Calculated properties

r²SCAN+rVV10 predicts that a neutral vacant oxygen site in Ba3SbBO3 [P63/mmc] (O-rich growth conditions) has a formation energy E_f of 6.7 eV.